DFT results

Task: estimate the EAM (force field) result for Cu7Ag [P-6m2, #187] ((10-10) plane strained biaxially by +1.5%, remaining dimensions unchanged).
Answer: E_strain 4.980 meV per atom and mean in-plane normal stress in the tension-positive convention 4.067 GPa

Q: What does Stillinger-Weber (force field) give for ZnCd4S4Se [P1, #1] (ε_[010] = -1%, uniaxial)?
A: The E_strain is 0.739 meV per atom and the applied uniaxial stress (σ > 0 for tension) is -0.990 GPa.

Q: What does GGA-PBEsol give for Rh3Zn2Sb [P-3m1, #164] (ε_[11-20] = -0.8%, uniaxial) (remark: doubtful: a reported test of magnetic order or of stability may not show what is said of it)?
A: The E_strain is -0.473 meV per atom.

Task: estimate the r²SCAN result for BaCaCdSb2 [Cmc21, #36] (ε_[100] = +1%, uniaxial).
Answer: E_strain 0.661 meV per atom and applied uniaxial stress (σ > 0 for tension) 0.658 GPa

Task: estimate the r2SCAN+rVV10 result for CrF6 [R-3, #148] (biaxially strained by +0.75% in the (11-20) plane).
Answer: E_strain -0.236 meV per atom and mean in-plane normal stress in the tension-positive convention 0.353 GPa

Task: estimate the MACE-MPA-0 (machine-learned potential) result for LaOsAl4 [Pmma] (+2.4% biaxial strain in the (010) plane).
Answer: E_strain 10.02 meV per atom and mean in-plane normal stress in the tension-positive convention 3.275 GPa

Q: What does MACE-MPA-0 (machine-learned potential) give for RbTe [Pbam, #55] (ε_[100] = +2.4%, uniaxial)?
A: The E_strain is 0.850 meV per atom and the applied uniaxial stress (σ > 0 for tension) is 0.262 GPa.

Task: estimate the PET-OMat-S (machine-learned potential) result for Pd2Au8InSn [P-1] (-2.25% biaxial strain in the (001) plane, other dimensions held).
Answer: E_strain 15.93 meV per atom and mean in-plane normal stress in the tension-positive convention -6.675 GPa